gas-phase reaction Nb(NMe2)5 + NH3 → Nb(NH2)(NMe2)4 + HNMe2 by PBE0-D3(BJ) -> imaginary frequency of the transition state (absolute value) 1161 cm^-1, d<sub>TS</sub>(N-H), breaking bond 1.239 Å, d<sub>TS</sub>(Nb-N), breaking bond 2.335 Å, forming N-H bond length in the transition state 1.339 Å, forming Nb-N bond length in the transition state 2.286 Å
gas-phase reaction Zr(NMe2)3(OEt) → Zr(NMe2)3(OH) + C2H4 by PBE0-D3(BJ) -> imaginary frequency of the transition state (absolute value) 1802 cm^-1, d<sub>TS</sub>(C-H), breaking bond 1.504 Å, d<sub>TS</sub>(O-C), breaking bond 1.746 Å, forming O-H bond length in the transition state 1.174 Å
gas-phase reaction Al(iPr-amd)(C2H5)2 → Al(CH3CH(CH3)NC(CH2)NCH(CH3)CH3)(C2H5) + C2H6, iPr-amd: N,N'-diisopropylacetamidinate by PBE0-D3(BJ) -> magnitude of the imaginary frequency at the transition state 1339 cm^-1, d<sub>TS</sub>(C-H), breaking bond 1.517 Å, d<sub>TS</sub>(Al-C), breaking bond 2.238 Å, C-H bond length in the transition state (forming bond) 1.415 Å
the gas-phase reaction SiMe2(OMe)2 + HF → SiMe2F(OMe) + MeOH by PBE0-D3(BJ) -> imaginary frequency of the transition state (absolute value) 380 cm^-1, d<sub>TS</sub>(F-H), breaking bond 1.306 Å, d<sub>TS</sub>(Si-O), breaking bond 1.838 Å, forming O-H bond length in the transition state 1.070 Å, forming Si-F bond length in the transition state 2.026 Å
the gas-phase reaction InH2(NiPr2) → InH2(NHiPr) + propene by PBE0-D3(BJ) -> imaginary frequency of the transition state (absolute value) 1292 cm^-1, d<sub>TS</sub>(C-H), breaking bond 1.644 Å, d<sub>TS</sub>(N-C), breaking bond 1.546 Å, forming N-H bond length in the transition state 1.177 Å
the gas-phase reaction Cu(NEtMe) → CuH + MeN=CHMe by PBE0-D3(BJ) -> imaginary frequency of the transition state (absolute value) 987 cm^-1, d<sub>TS</sub>(C-H), breaking bond 1.488 Å, d<sub>TS</sub>(Cu-N), breaking bond 1.963 Å, forming Cu-H bond length in the transition state 1.638 Å
gas-phase reaction NiCl2 + NH3 → NiCl(NH2) + HCl by PBE0-D3(BJ) -> imaginary frequency of the transition state (absolute value) 79 cm^-1, d<sub>TS</sub>(N-H), breaking bond 1.850 Å, d<sub>TS</sub>(Ni-Cl), breaking bond 3.065 Å, forming Cl-H bond length in the transition state 1.326 Å, forming Ni-N bond length in the transition state 1.802 Å
gas-phase reaction Cu(acac)2 + H2 → CuH(acac) + Hacac, acac: acetylacetonato by PBE0-D3(BJ) -> imaginary frequency of the transition state (absolute value) 648 cm^-1, transition-state H-H bond length (bond being broken) 0.937 Å, d<sub>TS</sub>(Cu-O), breaking bond 2.848 Å, forming O-H bond length in the transition state 1.330 Å, forming Cu-H bond length in the transition state 1.652 Å
gas-phase reaction AlH2(EtCp) → AlH2(CH3) + cyclo[C(CH2)CHCHCHCH] by PBE0-D3(BJ) (remark: a bond opens before this saddle, over an unknown barrier) -> magnitude of the imaginary frequency at the transition state 402 cm^-1, length of the breaking C-C bond at the TS 2.189 Å, d<sub>TS</sub>(Al-C), breaking bond 2.192 Å, Al-C bond length in the transition state (forming bond) 2.137 Å
the gas-phase reaction Sn(OtBu)4 + HF → SnF(OtBu)3 + tBuOH by PBE0-D3(BJ) -> imaginary frequency of the transition state (absolute value) 334 cm^-1, d<sub>TS</sub>(F-H), breaking bond 1.125 Å, d<sub>TS</sub>(Sn-O), breaking bond 2.060 Å, forming O-H bond length in the transition state 1.211 Å, forming Sn-F bond length in the transition state 2.377 Å
the gas-phase reaction GeCl3(NEtMe) → GeCl3(NHMe) + C2H4 by PBE0-D3(BJ) -> imaginary frequency of the transition state (absolute value) 1044 cm^-1, d<sub>TS</sub>(C-H), breaking bond 1.757 Å, d<sub>TS</sub>(N-C), breaking bond 1.590 Å, forming N-H bond length in the transition state 1.130 Å
gas-phase reaction SnH3Me → SnH2 + CH4 by PBE0-D3(BJ) -> imaginary frequency of the transition state (absolute value) 1190 cm^-1, d<sub>TS</sub>(Sn-H), breaking bond 1.706 Å, d<sub>TS</sub>(Sn-C), breaking bond 2.469 Å, forming C-H bond length in the transition state 1.750 Å